Simulation summary

Formula	Space group	Functional	Remark	Harmonic mean of the directional hole effective masses [m_e]
ordered Sn₀.₅Ge₀.₂₅Si₀.₂₅	C2/m, No. 12	HISS	-	0.092
LiTl₂AlF₆	Fm3̄m, No. 225	DFT (PBEsol)	doubtful	0.994